Calculated properties

rock salt niobium(IV) carbide (001) surface (Fm-3m), 11.2 Å film by DFT (r2SCAN) -> average DOS within approximately ±0.2 eV of the Fermi level 0.346 states/eV per atom
Al2Cu (C2/m) by DFT (r2SCAN) -> average DOS within approximately ±0.2 eV of the Fermi level 0.282 states/eV per atom
WMo2 (Fmmm), (010) surface, 6.7 Å film by DFT-PBEsol -> average DOS within approximately ±0.2 eV of the Fermi level 0.901 states/eV per atom
RuCoAl2 (110) surface (P4/mmm), 8.2 Å film by DFT-PBEsol -> average DOS within approximately ±0.2 eV of the Fermi level 0.890 states/eV per atom
HfTiGe2 (Amm2), (010) surface, 7.6 Å film by DFT-PBE -> average DOS within approximately ±0.2 eV of the Fermi level 0.789 states/eV per atom
NbSbF (11-20) surface (R3m), 7.6 Å film by DFT-PBEsol -> average DOS within approximately ±0.2 eV of the Fermi level 0.624 states/eV per atom
L10 MnGa (110) surface (P4/mmm), 3.8 Å film by DFT (r2SCAN) -> average DOS within approximately ±0.2 eV of the Fermi level 0.644 states/eV per atom, spin polarization ratio near the Fermi energy -29.93 %, highest spin magnetic moment among all atomic sites 3.892 Bohr magnetons
CaHgSb (10-10) surface (P-62m), 6.9 Å film by PBE+D3 (remark: doubtful) -> average DOS within approximately ±0.2 eV of the Fermi level 0.467 states/eV per atom
B1 lutetium monoselenide by PBE+D4 -> average DOS within approximately ±0.2 eV of the Fermi level 0.483 states/eV per atom, mean magnitude of the group velocity on the Fermi surface 8.490 10⁵ m/s
rutile molybdenum dioxide (001) surface (P42/mnm), 5.4 Å film by DFT-PBEsol -> average DOS within approximately ±0.2 eV of the Fermi level 0.276 states/eV per atom
fcc ruthenium metal (001) surface, 7.5 Å film by DFT-PBE -> average DOS within approximately ±0.2 eV of the Fermi level 1.488 states/eV per atom
tetragonal LaC2 (I4/mmm), (110) surface, 13.8 Å film by DFT-PBE -> average DOS within approximately ±0.2 eV of the Fermi level 0.315 states/eV per atom
YNi2B2C (I4/mmm) by DFT-PBE -> average DOS within approximately ±0.2 eV of the Fermi level 0.494 states/eV per atom
body-centered cubic molybdenum (111) surface, 4.5 Å film by BLYP (remark: doubtful) -> average DOS within approximately ±0.2 eV of the Fermi level 0.718 states/eV per atom
FeSe (P4/nmm) by DFT (LDA) (remark: doubtful) -> average DOS within approximately ±0.2 eV of the Fermi level 0.747 states/eV per atom, mean magnitude of the group velocity on the Fermi surface 2.503 10⁵ m/s
WC-type molybdenum mononitride (P-6m2) by DFT (LDA) -> average DOS within approximately ±0.2 eV of the Fermi level 0.549 states/eV per atom, mean magnitude of the group velocity on the Fermi surface 6.243 10⁵ m/s
Pt3Hg (Pm-3m) by WC -> average DOS within approximately ±0.2 eV of the Fermi level 1.014 states/eV per atom, mean magnitude of the group velocity on the Fermi surface 3.791 10⁵ m/s
CoNiGeSi (P21/m) by DFT-PBE -> average DOS within approximately ±0.2 eV of the Fermi level 0.423 states/eV per atom
Fe3CoNi2 (C2/m), (010) surface, 7.2 Å film by DFT-PBEsol -> average DOS within approximately ±0.2 eV of the Fermi level 1.098 states/eV per atom, spin polarization ratio near the Fermi energy -65.91 %, highest spin magnetic moment among all atomic sites 2.976 Bohr magnetons
HfZrTiN3 (Imm2), (010) surface, 6.7 Å film by DFT-PBE -> average DOS within approximately ±0.2 eV of the Fermi level 0.372 states/eV per atom
LuS, (001) film, about 11 Å thick by DFT-PBEsol -> average DOS within approximately ±0.2 eV of the Fermi level 0.491 states/eV per atom
AlTaCSi (11-20) surface (R3m), 4.6 Å film by revPBE -> average DOS within approximately ±0.2 eV of the Fermi level 0.356 states/eV per atom
Au3Cu, (111) film, about 9 Å thick by DFT-PBE (remark: doubtful) -> average DOS within approximately ±0.2 eV of the Fermi level 0.222 states/eV per atom
gold diantimonide (AuSb2) (Pa-3), (001) surface, 13.6 Å film by DFT-PBE -> average DOS within approximately ±0.2 eV of the Fermi level 0.398 states/eV per atom
TiSnSe4 (P2/m), two-dimensional (2D) nanosheet, 2 layers by DFT-PBE -> average DOS within approximately ±0.2 eV of the Fermi level 0.221 states/eV per atom
HfSn, (11-20) slab, about 8 Å thick by DFT-PBE -> average DOS within approximately ±0.2 eV of the Fermi level 0.516 states/eV per atom
Ta2NbN3 (10-10) surface (P-62m), 13.5 Å film by DFT-PBEsol -> average DOS within approximately ±0.2 eV of the Fermi level 0.404 states/eV per atom
rock-salt ZrN (Fm-3m), (110) surface, 8.0 Å film by WC -> average DOS within approximately ±0.2 eV of the Fermi level 0.512 states/eV per atom
TaTi (110) surface (Pm-3m), 11.6 Å film by PW91 -> average DOS within approximately ±0.2 eV of the Fermi level 1.826 states/eV per atom
WVS3Te (Pmn21), two-dimensional (2D) nanosheet, 2 layers by PBE+D3(BJ) -> average DOS within approximately ±0.2 eV of the Fermi level 0.569 states/eV per atom
AlCu (100) surface (C2/m), 4.3 Å film by DFT-PBE -> average DOS within approximately ±0.2 eV of the Fermi level 0.256 states/eV per atom
FeCoPt2 (110) surface (Pmmm), 8.8 Å film by DFT-PBE (remark: doubtful) -> average DOS within approximately ±0.2 eV of the Fermi level 0.962 states/eV per atom, spin polarization ratio near the Fermi energy -55.63 %, highest spin magnetic moment among all atomic sites 3.120 Bohr magnetons